Relaxed structures from a DFT study of Ti substituting for Si at the (103)[010] symmetric tilt grain boundary in C11b WSi2

They can include metastable forms and reference structures, such as a clean host or a free molecule. Learned potentials proposed many of the starting structures, and made any amorphous part.

A slab (Si139TiW70), relaxed in r2SCAN with the first 15 atoms held:
210
Lattice="8.029 -6.1993 0 8.029 6.1993 0 0 0 39.41" pbc="T T F"
Si 8.028 -5.709 20.717
W 6.422 -3.69 20.716
W 9.634 -3.69 20.716
Si 4.816 -1.646 20.717
Si 8.028 -1.646 20.717
Si 11.24 -1.646 20.717
Si 3.211 0.49 20.717
Si 6.422 0.49 20.717
Si 9.634 0.49 20.717
Si 12.845 0.49 20.717
W 4.816 2.509 20.716
W 8.028 2.509 20.716
W 11.24 2.509 20.716
Si 6.422 4.553 20.717
Si 9.634 4.553 20.717
Si 6.691 -0.511 6.412
Si 12.586 -0.508 6.414
Ti 9.636 -0.105 6.403
Si 7.802 1.744 6.423
Si 11.469 1.745 6.423
Si 9.637 -4.583 6.528
Si 3.158 -0.534 6.483
Si 8.089 5.661 6.484
Si 6.493 -4.421 6.615
Si 4.745 1.778 6.616
W 9.638 3.573 6.62
W 4.906 -2.467 6.67
W 8.127 -2.514 6.672
W 11.146 -2.509 6.674
W 6.339 3.729 6.669
Si 3.204 -2.115 8.522
W 4.827 0.01 8.502
W 14.445 0.01 8.497
Si 9.637 1.996 8.508
Si 8.041 4.082 8.521
Si 8.072 -4.148 8.572
Si 6.448 -2.067 8.581
Si 12.824 -2.067 8.581
Si 9.635 -2.035 8.585
W 1.608 -0.034 8.56
W 8.014 -0.005 8.624
W 11.26 -0.005 8.624
Si 3.171 2.052 8.574
Si 6.419 2.065 8.555
Si 12.854 2.067 8.555
Si 8.028 -5.794 10.56
W 6.435 -3.729 10.615
W 9.636 -3.725 10.626
Si 4.819 -1.666 10.585
Si 8.035 -1.657 10.614
Si 11.238 -1.657 10.614
Si 3.217 0.405 10.561
Si 6.412 0.422 10.569
Si 9.636 0.422 10.595
Si 12.861 0.422 10.569
W 4.808 2.47 10.615
W 8.026 2.477 10.607
W 11.247 2.476 10.608
Si 6.426 4.534 10.585
Si 9.637 4.524 10.578
Si 4.82 -3.303 12.599
Si 8.031 -3.302 12.614
Si 11.242 -3.302 12.613
W 3.212 -1.243 12.613
W 6.419 -1.239 12.622
W 9.636 -1.241 12.638
W 12.854 -1.239 12.621
Si 1.607 0.813 12.614
Si 4.815 0.821 12.62
Si 8.027 0.82 12.619
Si 11.245 0.82 12.619
Si 14.458 0.821 12.619
Si 6.424 2.896 12.599
Si 9.637 2.895 12.6
W 8.032 4.956 12.613
W 8.031 -4.951 14.645
Si 6.423 -2.889 14.649
Si 1.607 -0.811 14.624
Si 4.817 -0.81 14.626
Si 8.028 -0.809 14.629
Si 11.244 -0.809 14.629
Si 14.456 -0.81 14.625
W 3.212 1.248 14.645
W 6.423 1.25 14.644
W 9.636 1.251 14.645
W 12.849 1.25 14.644
Si 4.82 3.31 14.649
Si 8.031 3.309 14.646
Si 11.242 3.309 14.646
Si 9.636 -2.89 14.654
Si 6.425 -4.52 16.651
Si 9.636 -4.52 16.652
W 4.818 -2.458 16.666
W 8.029 -2.459 16.668
W 11.243 -2.459 16.668
Si 3.212 -0.405 16.666
Si 6.423 -0.404 16.667
Si 9.636 -0.404 16.667
Si 12.849 -0.404 16.667
Si 4.818 1.68 16.651
Si 8.03 1.68 16.65
Si 11.242 1.68 16.65
W 6.425 3.741 16.666
W 9.636 3.741 16.666
Si 8.031 5.795 16.666
Si 8.03 -4.114 18.688
Si 3.213 -2.033 18.689
Si 6.424 -2.033 18.69
Si 9.636 -2.033 18.69
Si 12.848 -2.033 18.69
W 1.608 0.024 18.679
W 4.819 0.024 18.678
W 8.031 0.024 18.678
W 11.243 0.024 18.678
W 14.454 0.024 18.678
Si 3.213 2.086 18.688
Si 6.424 2.086 18.688
Si 9.636 2.085 18.687
Si 12.847 2.086 18.687
Si 8.03 4.166 18.689
Si 8.026 -4.116 22.747
Si 3.209 -2.036 22.746
Si 6.42 -2.036 22.745
Si 9.632 -2.036 22.746
Si 12.843 -2.036 22.746
Si 3.209 2.084 22.747
Si 6.42 2.083 22.747
Si 9.632 2.083 22.747
Si 12.844 2.084 22.747
Si 8.026 4.164 22.746
W 1.601 0.022 22.754
W 4.813 0.022 22.754
W 8.024 0.022 22.754
W 11.236 0.022 22.754
W 14.447 0.022 22.754
Si 6.421 -4.52 24.784
Si 9.632 -4.52 24.784
W 4.815 -2.461 24.765
W 8.026 -2.461 24.765
W 11.238 -2.461 24.765
Si 3.209 -0.405 24.767
Si 6.421 -0.405 24.767
Si 9.632 -0.405 24.767
Si 12.844 -0.405 24.767
Si 4.815 1.679 24.784
Si 8.026 1.679 24.784
Si 11.238 1.679 24.784
W 6.421 3.738 24.765
W 9.632 3.738 24.765
Si 8.026 5.794 24.767
W 8.026 -4.952 26.792
Si 6.421 -2.892 26.789
Si 9.632 -2.892 26.789
Si 1.603 -0.814 26.805
Si 4.815 -0.814 26.805
Si 8.026 -0.814 26.805
Si 11.238 -0.814 26.805
Si 14.45 -0.814 26.805
W 3.209 1.248 26.792
W 6.42 1.248 26.792
W 9.632 1.248 26.792
W 12.844 1.248 26.792
Si 4.815 3.308 26.789
Si 8.026 3.308 26.789
Si 11.238 3.308 26.789
Si 4.815 -3.297 28.841
Si 8.027 -3.297 28.841
Si 11.238 -3.297 28.841
W 3.209 -1.237 28.793
W 6.421 -1.237 28.793
W 9.632 -1.237 28.793
W 12.844 -1.237 28.793
Si 1.603 0.827 28.817
Si 4.815 0.827 28.817
Si 8.027 0.827 28.817
Si 11.238 0.826 28.817
Si 14.45 0.827 28.817
Si 6.421 2.903 28.841
Si 9.633 2.903 28.841
W 8.026 4.962 28.793
Si 4.815 -1.659 30.848
Si 8.027 -1.659 30.848
Si 11.238 -1.659 30.848
Si 6.421 4.54 30.848
Si 9.633 4.54 30.848
Si 8.027 -5.804 30.851
W 6.421 -3.717 30.862
W 9.632 -3.717 30.862
Si 3.21 0.395 30.851
Si 6.421 0.395 30.851
Si 9.633 0.395 30.851
Si 12.845 0.395 30.851
W 4.815 2.482 30.862
W 8.026 2.483 30.862
W 11.238 2.483 30.862
W 1.606 -0.039 32.744
W 4.817 -0.039 32.744
W 8.029 -0.04 32.744
W 11.24 -0.039 32.744
W 14.452 -0.04 32.744
Si 3.205 -2.002 32.826
Si 6.417 -2.002 32.826
Si 9.628 -2.002 32.827
Si 12.84 -2.002 32.826
Si 8.022 4.198 32.826
Si 8.03 -4.215 32.917
Si 3.213 1.984 32.917
Si 6.424 1.984 32.917
Si 9.636 1.984 32.917
Si 12.848 1.984 32.917

A slab (Si139TiW70), relaxed in r2SCAN with the first 15 atoms held:
210
Lattice="8.029 -6.1993 0 8.029 6.1993 0 0 0 39.41" pbc="T T F"
Si 8.028 -5.709 20.717
W 6.422 -3.69 20.716
W 9.634 -3.69 20.716
Si 4.816 -1.646 20.717
Si 8.028 -1.646 20.717
Si 11.24 -1.646 20.717
Si 3.211 0.49 20.717
Si 6.422 0.49 20.717
Si 9.634 0.49 20.717
Si 12.845 0.49 20.717
W 4.816 2.509 20.716
W 8.028 2.509 20.716
W 11.24 2.509 20.716
Si 6.422 4.553 20.717
Si 9.634 4.553 20.717
Si 3.217 -0.506 6.494
Si 6.427 -0.506 6.494
Si 9.64 -0.506 6.494
Si 12.851 -0.506 6.494
Si 8.034 5.693 6.494
Si 6.42 -4.492 6.585
Si 9.631 -4.492 6.585
Si 4.814 1.707 6.585
Si 8.026 1.708 6.586
Si 11.237 1.707 6.585
W 4.821 -2.53 6.667
W 8.033 -2.53 6.667
W 11.244 -2.53 6.667
W 6.427 3.67 6.667
W 9.639 3.67 6.667
W 1.607 -0.008 8.549
W 4.818 -0.008 8.549
W 8.03 -0.008 8.549
W 11.241 -0.008 8.549
W 14.453 -0.008 8.549
Si 8.03 -4.15 8.563
Si 3.214 -2.095 8.56
Si 6.425 -2.095 8.56
Si 9.637 -2.095 8.56
Si 12.848 -2.095 8.56
Si 3.213 2.05 8.563
Si 6.425 2.05 8.563
Si 9.636 2.05 8.563
Si 12.848 2.049 8.563
Si 8.031 4.104 8.56
Si 8.03 -5.787 10.57
W 6.424 -3.728 10.617
W 9.636 -3.728 10.617
Si 4.819 -1.664 10.595
Si 8.03 -1.664 10.595
Si 11.242 -1.664 10.595
Si 3.213 0.412 10.571
Si 6.425 0.412 10.571
Si 9.636 0.412 10.571
Si 12.848 0.412 10.571
W 4.818 2.471 10.617
W 8.03 2.471 10.617
W 11.242 2.472 10.617
Si 6.424 4.535 10.595
Si 9.636 4.535 10.595
Si 4.819 -3.305 12.607
Si 8.03 -3.305 12.607
Si 11.242 -3.305 12.607
W 3.213 -1.243 12.619
W 6.424 -1.243 12.619
W 9.636 -1.243 12.619
W 12.847 -1.243 12.619
Si 1.607 0.817 12.619
Si 4.818 0.817 12.619
Si 8.03 0.817 12.619
Si 11.242 0.817 12.619
Si 14.453 0.817 12.619
Si 6.424 2.894 12.607
Si 9.636 2.894 12.607
W 8.03 4.957 12.619
W 8.03 -4.951 14.645
Si 6.424 -2.891 14.649
Si 9.636 -2.891 14.649
Si 1.607 -0.811 14.628
Si 4.818 -0.811 14.627
Si 8.03 -0.811 14.627
Si 11.242 -0.811 14.627
Si 14.453 -0.811 14.628
W 3.212 1.248 14.645
W 6.424 1.248 14.645
W 9.636 1.248 14.645
W 12.847 1.248 14.645
Si 4.818 3.308 14.649
Si 8.03 3.308 14.649
Si 11.241 3.308 14.649
Si 6.424 -4.521 16.652
Si 9.636 -4.521 16.652
W 4.818 -2.459 16.666
W 8.03 -2.46 16.666
W 11.241 -2.459 16.666
Si 3.212 -0.405 16.667
Si 6.424 -0.405 16.667
Si 9.635 -0.405 16.667
Si 12.847 -0.405 16.667
Si 4.818 1.679 16.652
Si 8.03 1.679 16.652
Si 11.241 1.679 16.652
W 6.424 3.74 16.666
W 9.636 3.74 16.666
Si 8.03 5.794 16.667
Si 8.029 -4.114 18.689
Si 3.212 -2.033 18.69
Si 6.424 -2.033 18.69
Si 9.635 -2.033 18.69
Si 12.847 -2.033 18.69
W 1.607 0.024 18.678
W 4.819 0.024 18.678
W 8.03 0.024 18.677
W 11.242 0.024 18.677
W 14.453 0.024 18.678
Si 3.212 2.085 18.688
Si 6.424 2.085 18.688
Si 9.635 2.085 18.688
Si 12.847 2.086 18.688
Si 8.03 4.166 18.69
Si 8.027 -4.115 22.748
Si 3.21 -2.034 22.747
Si 6.421 -2.035 22.746
Si 9.633 -2.035 22.746
Si 12.844 -2.035 22.746
Si 3.209 2.085 22.748
Si 6.421 2.085 22.748
Si 9.633 2.085 22.748
Si 12.844 2.085 22.748
Si 8.026 4.165 22.747
W 1.602 0.024 22.753
W 4.814 0.024 22.754
W 8.025 0.024 22.752
W 11.237 0.024 22.752
W 14.449 0.024 22.753
Si 6.42 -4.518 24.784
Si 9.633 -4.519 24.785
W 4.816 -2.458 24.764
W 8.027 -2.458 24.763
W 11.238 -2.458 24.763
Si 3.21 -0.403 24.769
Si 6.421 -0.403 24.767
Si 9.633 -0.403 24.767
Si 12.845 -0.403 24.767
Si 4.816 1.681 24.785
Si 8.027 1.683 24.784
Si 11.239 1.683 24.784
W 6.421 3.742 24.764
W 9.633 3.742 24.764
Si 8.026 5.797 24.769
W 8.025 -4.948 26.79
Si 6.424 -2.889 26.792
Si 9.633 -2.891 26.79
Si 1.604 -0.81 26.811
Si 4.82 -0.812 26.81
Si 8.027 -0.809 26.804
Si 11.239 -0.809 26.803
Si 14.446 -0.812 26.81
W 3.212 1.251 26.79
W 6.423 1.251 26.79
W 9.633 1.254 26.789
W 12.843 1.251 26.789
Si 4.812 3.31 26.792
Si 8.026 3.314 26.79
Si 11.24 3.314 26.79
Si 4.812 -3.287 28.837
Si 8.021 -3.296 28.846
Si 11.245 -3.296 28.847
W 3.213 -1.234 28.799
W 6.428 -1.235 28.795
W 9.633 -1.23 28.788
W 12.838 -1.235 28.795
Si 1.604 0.832 28.818
Si 4.821 0.831 28.82
Si 8.029 0.831 28.816
Si 11.237 0.831 28.816
Si 14.446 0.831 28.82
Si 6.426 2.912 28.836
Si 9.633 2.916 28.834
W 8.025 4.965 28.798
W 6.409 -3.722 30.85
W 9.633 -3.727 30.837
Si 6.441 0.394 30.846
Si 9.633 0.414 30.837
Si 12.825 0.395 30.845
W 4.829 2.477 30.85
Si 8.009 -5.799 30.863
Si 4.848 -1.667 30.865
Si 8.084 -1.671 30.88
Si 11.182 -1.67 30.879
Si 3.228 0.401 30.863
W 8.029 2.505 30.86
W 11.236 2.505 30.859
Si 6.388 4.533 30.864
Si 9.633 4.567 30.859
W 8.082 -0.022 32.75
W 11.187 -0.02 32.749
Si 3.21 -1.972 32.83
W 4.87 -0.058 32.759
W 14.395 -0.057 32.758
W 1.605 0.021 32.753
Si 8.024 4.228 32.829
Si 6.613 -2.025 32.91
Si 12.653 -2.025 32.91
Si 6.446 1.971 32.902
Si 9.635 2.038 32.892
Si 12.82 1.975 32.902
Si 7.878 -4.247 32.96
Si 3.364 1.952 32.963
Ti 9.634 -2.281 33.151

A slab (Si139TiW70), relaxed in r2SCAN with the first 15 atoms held:
210
Lattice="8.029 -6.1993 0 8.029 6.1993 0 0 0 39.41" pbc="T T F"
Si 8.028 -5.709 20.717
W 6.422 -3.69 20.716
W 9.634 -3.69 20.716
Si 4.816 -1.646 20.717
Si 8.028 -1.646 20.717
Si 11.24 -1.646 20.717
Si 3.211 0.49 20.717
Si 6.422 0.49 20.717
Si 9.634 0.49 20.717
Si 12.845 0.49 20.717
W 4.816 2.509 20.716
W 8.028 2.509 20.716
W 11.24 2.509 20.716
Si 6.422 4.553 20.717
Si 9.634 4.553 20.717
Si 3.217 -0.507 6.494
Si 6.429 -0.507 6.494
Si 9.64 -0.507 6.494
Si 12.852 -0.507 6.494
Si 8.035 5.692 6.494
Si 6.421 -4.493 6.585
Si 9.632 -4.493 6.585
Si 4.815 1.706 6.585
Si 8.027 1.706 6.585
Si 11.238 1.706 6.585
W 4.822 -2.531 6.667
W 8.033 -2.531 6.667
W 11.245 -2.531 6.667
W 6.428 3.668 6.667
W 9.639 3.668 6.667
W 1.608 -0.009 8.549
W 4.819 -0.009 8.549
W 8.031 -0.009 8.549
W 11.242 -0.009 8.549
W 14.454 -0.009 8.549
Si 8.031 -4.151 8.563
Si 3.215 -2.096 8.56
Si 6.426 -2.096 8.56
Si 9.638 -2.096 8.56
Si 12.849 -2.096 8.56
Si 3.214 2.048 8.563
Si 6.426 2.048 8.563
Si 9.637 2.048 8.563
Si 12.849 2.048 8.563
Si 8.032 4.103 8.56
Si 8.031 -5.788 10.57
W 6.425 -3.729 10.617
W 9.637 -3.729 10.617
Si 4.82 -1.665 10.595
Si 8.031 -1.665 10.595
Si 11.243 -1.665 10.595
Si 3.214 0.411 10.57
Si 6.425 0.411 10.57
Si 9.637 0.411 10.57
Si 12.848 0.411 10.57
W 4.819 2.47 10.617
W 8.031 2.47 10.617
W 11.242 2.47 10.617
Si 6.425 4.534 10.595
Si 9.637 4.534 10.595
Si 4.819 -3.306 12.606
Si 8.031 -3.306 12.606
Si 11.243 -3.306 12.606
W 3.214 -1.244 12.619
W 6.425 -1.244 12.619
W 9.637 -1.244 12.619
W 12.848 -1.244 12.619
Si 1.608 0.816 12.619
Si 4.819 0.816 12.619
Si 8.031 0.816 12.619
Si 11.242 0.816 12.619
Si 14.454 0.816 12.619
Si 6.425 2.893 12.606
Si 9.637 2.893 12.606
W 8.031 4.956 12.619
W 8.031 -4.952 14.645
Si 6.425 -2.892 14.649
Si 9.636 -2.892 14.649
Si 1.608 -0.812 14.627
Si 4.819 -0.812 14.627
Si 8.031 -0.812 14.627
Si 11.242 -0.812 14.627
Si 14.454 -0.812 14.627
W 3.213 1.247 14.645
W 6.425 1.247 14.645
W 9.636 1.247 14.645
W 12.848 1.247 14.645
Si 4.819 3.307 14.649
Si 8.031 3.307 14.649
Si 11.242 3.307 14.649
Si 6.425 -4.521 16.651
Si 9.636 -4.521 16.651
W 4.819 -2.46 16.666
W 8.03 -2.46 16.666
W 11.242 -2.46 16.666
Si 3.213 -0.406 16.667
Si 6.425 -0.406 16.667
Si 9.636 -0.406 16.667
Si 12.848 -0.406 16.667
Si 4.819 1.678 16.651
Si 8.031 1.678 16.651
Si 11.242 1.678 16.651
W 6.425 3.739 16.666
W 9.636 3.739 16.666
Si 8.03 5.794 16.667
Si 8.03 -4.114 18.688
Si 3.213 -2.034 18.69
Si 6.424 -2.034 18.69
Si 9.636 -2.034 18.69
Si 12.848 -2.034 18.69
W 1.608 0.023 18.678
W 4.819 0.023 18.678
W 8.031 0.023 18.678
W 11.243 0.023 18.677
W 14.455 0.023 18.678
Si 3.213 2.085 18.688
Si 6.424 2.085 18.688
Si 9.636 2.085 18.688
Si 12.848 2.085 18.688
Si 8.03 4.166 18.69
Si 8.026 -4.116 22.747
Si 3.209 -2.036 22.746
Si 6.42 -2.035 22.746
Si 9.631 -2.035 22.746
Si 12.842 -2.036 22.746
Si 3.209 2.083 22.748
Si 6.421 2.084 22.747
Si 9.631 2.083 22.747
Si 12.842 2.083 22.748
Si 8.026 4.164 22.745
W 1.601 0.023 22.753
W 4.814 0.023 22.754
W 8.024 0.022 22.755
W 11.235 0.023 22.754
W 14.447 0.023 22.753
Si 6.418 -4.519 24.781
Si 9.634 -4.519 24.781
W 4.814 -2.46 24.764
W 8.026 -2.462 24.766
W 11.238 -2.46 24.764
Si 3.21 -0.405 24.766
Si 6.421 -0.406 24.77
Si 9.631 -0.406 24.77
Si 12.841 -0.405 24.765
Si 4.82 1.678 24.785
Si 8.026 1.678 24.786
Si 11.232 1.678 24.785
W 6.421 3.739 24.763
W 9.631 3.739 24.763
Si 8.026 5.795 24.767
W 8.026 -4.945 26.792
Si 6.42 -2.892 26.79
Si 9.631 -2.892 26.79
Si 1.608 -0.815 26.8
Si 4.821 -0.812 26.812
Si 8.026 -0.813 26.808
Si 11.231 -0.812 26.811
Si 14.443 -0.816 26.8
W 3.214 1.249 26.785
W 6.423 1.248 26.799
W 9.629 1.248 26.799
W 12.838 1.249 26.785
Si 4.817 3.309 26.787
Si 8.026 3.303 26.789
Si 11.235 3.31 26.787
Si 4.8 -3.294 28.825
Si 11.252 -3.294 28.824
W 3.213 -1.237 28.795
W 6.406 -1.23 28.797
W 9.646 -1.231 28.796
W 12.839 -1.236 28.795
Si 1.605 0.828 28.791
Si 4.818 0.831 28.827
Si 11.233 0.832 28.826
Si 14.447 0.829 28.792
Si 6.422 2.9 28.849
Si 9.63 2.901 28.848
W 8.026 4.956 28.781
Si 8.026 -3.261 28.852
Si 8.025 0.802 28.859
Si 8.026 -5.808 30.793
W 6.365 -3.769 30.813
W 9.687 -3.771 30.811
Si 3.213 0.408 30.835
Si 12.839 0.409 30.833
Si 6.423 4.556 30.831
Si 9.629 4.555 30.832
Si 4.863 -1.635 30.869
Si 11.188 -1.636 30.869
Si 6.441 0.408 30.906
Si 9.612 0.41 30.903
W 4.804 2.509 30.889
W 8.026 2.499 30.885
W 11.246 2.508 30.887
Ti 8.029 -1.748 31.064
W 1.571 -0.008 32.72
W 14.481 -0.007 32.719
Si 8.028 -4.186 32.812
Si 3.139 -1.944 32.803
Si 12.906 -1.94 32.798
W 4.742 0.032 32.77
W 11.31 0.033 32.768
Si 8.021 4.212 32.833
W 8.03 -0.05 32.851
Si 6.405 1.993 32.924
Si 9.652 1.996 32.927
Si 3.112 2.054 32.943
Si 12.938 2.051 32.944
Si 6.208 -2.002 33.011
Si 9.839 -2.004 33.016
